First-principles data

Task: estimate the r2SCAN+D3(BJ) result for ZrSn2S3Se3 (Cm).
Answer: hole mass (harmonic mean over directions) 0.433 m_e

Task: estimate the SCAN result for ScF3 (R-3c) (remark: doubtful: it includes the strain energy of another functional's geometry).
Answer: energy of formation -4.27 eV/atom
Experimentally, ScF3 (Pm-3m) has a formation enthalpy of -1629.2 kJ/mol (298 K).

Q: What does SevenNet-0 (machine-learned potential) give for a (110)-oriented surface of CoPtAl2 (P4/mmm) (8.5-Å-thick slab)?
A: The surface energy is 1.39 J/m2.

Task: estimate the r2SCAN result for the neutral Se vacancy (site 3 of 3) in a sheet of SnPt2S3Se3 (27-atom supercell).
Answer: height between the outermost atoms 3.011 Å, mean outward shift of the defect site's first shell of neighbours 0.053 Å and largest shift of a host atom 0.215 Å

Q: What does PBEsol give for CdHg3Te4 (P-43m)?
A: The bulk modulus is 42 GPa.

Task: estimate the PBE result for the neutral S vacancy in Li8SeS3 (Pm-3m) (48-atom supercell).
Answer: mean outward shift of the defect site's first shell of neighbours 0.017 Å and largest shift of a host atom 0.019 Å

Q: What does PBE give for A15 Ta3Au (Pm-3n)?
A: The density is 17.10 g/cm³, the mean distance to the nearest neighbour is 2.696 Å, the lattice constant a is 5.237 Å and the mean distance from Au to its 12 nearest neighbours is 2.928 Å.
When Ta3Au (Pm-3n) is measured, a = 5.224 Å (A15).

Task: estimate the r2SCAN result for a neutral Hf antisite on the Zr site in HfZrTi2N4 (Pmmm) (32 atoms per supercell, pure elements as reference).
Answer: defect formation energy -0.06 eV

Q: What does HSE06 give for the neutral Cd vacancy in CdScInO4 (R3m) (28-atom supercell)?
A: The calculated widest gap near the Fermi level is 1.535 eV, the calculated gap between filled and empty levels is 0.861 eV, the net spin moment of the cell is 2 μB and the largest spin moment on one atom is 0.607 μB.

Q: What does PET-MAD-S 1.6 (machine-learned potential) give for a (010)-oriented surface of TaNbP2 (Pc) (4.7-Å-thick slab)?
A: The surface energy is 2.14 J/m2.

Task: estimate the PBEsol result for a (11-20)-oriented surface of ZnHgSSe (R3m) (6.1-Å-thick slab).
Answer: mean distance to the nearest neighbour 2.358 Å, distance between the film's outermost nuclei 4.459 Å and shortest distance between two atoms 2.252 Å

Q: What does PET-MAD-S 1.6 (machine-learned potential) give for Ga2Al2SbAs3 (R3m)?
A: The elastic constant C44 is 32.63 GPa, the highest zone-centre vibration of the computed cell is 365.1 cm⁻¹, the energy of mixing from GaAlSb2 and GaAlAs2 in the R3m structure is 26.53 meV/atom, the Poisson's ratio (Hill average) is 0.248, the Vickers hardness (empirical estimate) is 5.592 GPa and the longitudinal speed of sound in a polycrystal is 4.904 km/s.